Task: estimate the r²SCAN ΔSCF result for a Ga atom (neighbours O at 1.87, 1.88, 1.98, 1.98 and 1.99 Å; nearest metal Ga at 2.73 Å) in gallium zinc oxide (amorphous, 5 Ga per 1 Zn) (no defects, quench #5) (remark: not checked against measurements; a learned potential made the glass).
Answer: Ga 2p binding energy relative to the average for gallium in the defect-free film -0.06 eV

Q: What does r²SCAN ΔSCF give for a Ga atom (with a share of the trapped electrons; neighbours O at 1.87, 1.89 and 1.90 Å; nearest metal Ga at 2.60 Å; 1.55 Å from the defect) at an O vacancy with one H 2.1 Å away (charge -1; as H on metal; the missing O was bonded to 1 In and 2 Ga; the metals nearest to the vacant site are Ga at 1.6 Å, Ga at 1.6 Å, In at 2.3 Å, Ga at 3.5 Å and Ga at 3.8 Å) in amorphous mixed oxide of indium, gallium and zinc in the atomic proportions 2:3:1 (remark: not checked against measurements; a learned potential made the glass; metals trap two of the electrons, and in HSE06 such forms are almost never as stable as charge +1; without the cell's charged background, about 0.2 eV higher per unit of positive charge)?
A: The Ga 2p binding energy relative to the average for gallium in the defect-free film is -0.42 eV.

Task: estimate the LAK ΔSCF on r²SCAN geometries result for the nearest metal to an H on metal at an O vacancy holding two H (charge 0) in indium gallium oxide (amorphous, 1 In per 1 Ga) (remark: not checked against measurements; a learned potential made the glass; some sites include a lasting rearrangement of the glass).
Answer: mean shift in Ga 2p core-electron binding energy (ΔCEBE) across 9 sites where the atom is gallium, measured from that element's average in the defect-free film -0.10 eV, minimum Ga 2p core-level binding-energy shift over 9 Ga sites (relative to the Ga mean in the defect-free film) -0.41 eV, Ga 2p BE shift vs. the defect-free film's Ga mean (highest of 9 sites occupied by Ga) 0.23 eV, 1σ spread of the Ga 2p core-level binding-energy shift over 9 sites where that atom is Ga 0.21 eV, Ga 2p core-level binding energy shift relative to the Ga average in the defect-free film, averaged over the 6 sites bonded to 3 O and 1 H 0.00 eV and Ga 2p core-level binding energy shift relative to the Ga average in the defect-free film, averaged over the 3 sites bonded to 4 O and 1 H -0.31 eV

Q: What does HSE06 ΔSCF on r²SCAN geometries give for a Ga atom (neighbours O at 1.88, 1.89 and 1.98 Å; H at 1.55 Å; nearest metal Ga at 3.02 Å; 1.55 Å from the defect) at interstitial H (charge -1; as H on metal; nearest metals Ga at 1.6 Å, Ga at 3.3 Å, Ga at 3.4 Å, Ga at 3.5 Å and Ga at 3.5 Å) in amorphous Ga-Zn oxide (Ga:Zn = 2:1) (remark: not checked against measurements; a learned potential made the glass; usually not the lowest form at this charge; without the cell's charged background, about 0.2 eV higher per unit of positive charge)?
A: The Ga 2p binding energy relative to the average for gallium in the defect-free film is 0.08 eV.

Task: estimate the HSE06 ΔSCF on r²SCAN geometries result for a Ga atom (with a share of the trapped electrons; neighbours O at 1.88, 1.91 and 1.92 Å; nearest metal Zn at 2.56 Å; 1.56 Å from the defect) at an O vacancy (charge 0; the missing O was bonded to 1 Ga and 3 Zn; nearest metals Zn at 1.4 Å, Ga at 1.6 Å, Zn at 2.4 Å, Zn at 2.6 Å and Zn at 3.3 Å) in amorphous mixed oxide of indium, gallium and zinc in the atomic proportions 1:3:6 (remark: not checked against measurements; a learned potential made the glass; includes a lasting rearrangement of the glass).
Answer: Ga 2p binding energy relative to the average for gallium in the defect-free film -0.83 eV

Task: estimate the HSE06 ΔSCF on r²SCAN geometries result for a Ga atom (neighbours O at 1.84, 1.84 and 1.86 Å; H at 1.61 Å; nearest metal Zn at 2.85 Å; 1.52 Å from the defect) at an O vacancy holding one H (charge +1; as H on metal; the missing O was bonded to 2 Ga and 1 Zn; nearest metals Ga at 1.5 Å, Ga at 2.1 Å, Zn at 2.3 Å, Ga at 3.3 Å and Ga at 3.4 Å) in gallium zinc oxide (amorphous, 1 Ga per 1 Zn) (remark: not checked against measurements; a learned potential made the glass; without the cell's charged background, about 0.2 eV higher per unit of positive charge).
Answer: Ga 2p binding energy relative to the average for gallium in the defect-free film 0.11 eV

Task: estimate the HSE06 ΔSCF on r²SCAN geometries result for a Ga atom (neighbours O at 1.85, 1.88, 1.96, 2.01 and 2.17 Å; nearest metal Ga at 3.03 Å; 1.77 Å from the defect) at an O vacancy (charge +2; the missing O was bonded to 3 Ga; nearest metals Ga at 1.8 Å, Ga at 2.5 Å, Ga at 2.5 Å, Ga at 2.5 Å and Ga at 3.1 Å) in amorphous Ga₂O₃ (remark: not checked against measurements; a learned potential made the glass; includes a lasting rearrangement of the glass; without the cell's charged background, about 0.2 eV higher per unit of positive charge).
Answer: Ga 2p binding energy relative to the average for gallium in the defect-free film 0.78 eV

Q: What does HSE06 ΔSCF give for a Ga atom (bonded to 3 N at 1.96 to 2.09 Å and 1 Ga at 2.65 Å; 1.8 Å from the defect's centre; 6.2 Å into the GaN from the interface at the Ga face (0001) of GaN) at an N vacancy (charge -1; 6.0 Å into the GaN from the interface at the N face (000-1) of GaN) in a stack of Si₃N₄/GaN system (polar GaN orientations) (remark: atoms' shifts narrowly missed their lab check; one small model of the interface)?
A: The Ga 2p BE shift (reference: mean line position inside defect-free GaN) is -0.81 eV.

Q: What does r²SCAN ΔSCF on HSE06 geometries give for a Ga atom (bonded to 3 N at 1.85 to 1.87 Å; 0.0 Å from the defect's centre; 1.1 Å into the GaN from the interface at the Ga face (0001) of GaN) at a Ga dangling bond (backed by three N) (charge +1; 1.1 Å into the GaN from the interface at the Ga face (0001) of GaN) in a stack of SiO₂/GaN system (polar GaN orientations) (remark: atoms' shifts narrowly missed their lab check; one small model of the interface)?
A: The Ga 2p BE shift vs. the same atom without the defect is 1.82 eV.

Task: estimate the r²SCAN ΔSCF result for a Ga atom (with a share of the trapped electrons; neighbours O at 1.86, 1.89 and 1.95 Å; nearest metal Zn at 2.71 Å; 1.67 Å from the defect) at an O vacancy (charge 0; the missing O was bonded to 2 In, 1 Ga and 1 Zn; nearest metals Zn at 1.5 Å, Ga at 1.7 Å, In at 2.2 Å, In at 2.7 Å and In at 3.2 Å) in amorphous mixed oxide of indium, gallium and zinc in the atomic proportions 3:2:1 (remark: not checked against measurements; a learned potential made the glass).
Answer: Ga 2p binding energy relative to the average for gallium in the defect-free film -0.39 eV

Task: estimate the LAK ΔSCF on r²SCAN geometries result for a Ga atom (with a share of the trapped electrons; neighbours O at 1.90, 1.93 and 1.94 Å; nearest metal Ga at 2.62 Å; 1.71 Å from the defect) at an O vacancy with one H 2.3 Å away (charge -1; as H on metal; the missing O was bonded to 1 In and 3 Ga; the metals nearest to the vacant site are Ga at 1.6 Å, Ga at 1.7 Å, Ga at 2.3 Å, In at 2.7 Å and Ga at 3.3 Å) in indium gallium oxide (amorphous, 1 In per 2 Ga) (remark: not checked against measurements; a learned potential made the glass; metals trap two of the electrons, and in HSE06 such forms are almost never as stable as charge +1; without the cell's charged background, about 0.2 eV higher per unit of positive charge).
Answer: Ga 2p binding energy relative to the average for gallium in the defect-free film -0.23 eV